Computed values

Task: estimate the B3LYP-D4/C-PCM result for the first activated complex formed as HCl splits the gallium–phosphorus bond of GaCl2(H2O)-PH2 (a cluster mimicking GaP) in aqueous solution (3 further explicit waters, etchant at 1 mol/L, its parts already together, a path on which the metal first binds the new group; at this point: H transfer).
Answer: Ga–P(leaving group) distance 2.350 Å and imaginary frequency magnitude 1088 cm⁻¹

Task: estimate the B3LYP-D4/C-PCM result for the second transition state in the aqueous cleavage of the Ga-P bond of Ga(OH)2(H2O)-PH2 (a cluster model of GaP) by acid hydrolysis with H3O⁺ (3 further explicit waters, etchant at 1 mol/L, hydrolysis; at this point: Ga-P breaks).
Answer: Ga–P(leaving group) distance 3.324 Å and imaginary frequency magnitude 54 cm⁻¹

Task: estimate the B3LYP-D4/C-PCM result for the second transition state in the aqueous cleavage of the Ga-P bond of Ga(OH)2(H2O)-PH2 (a cluster model of GaP) by acetic acid (3 further explicit waters, etchant at 1 mol/L, a path on which the metal first binds the new group; at this point: H transfer).
Answer: Ga–P(leaving group) distance 2.360 Å and imaginary frequency magnitude 1077 cm⁻¹

Q: What does B3LYP-D4/C-PCM give for the first transition state in the aqueous oxidation of the Ga-P bond of Ga(OH)2(H2O)-PH2 (a cluster model of GaP) by H2O2 (3 further explicit waters, etchant at 1 mol/L, multistep oxidation; at this point: P-O forms, O-O breaks and 2 H transfers)?
A: The Ga–P(leaving group) distance is 2.345 Å and the imaginary frequency magnitude is 552 cm⁻¹.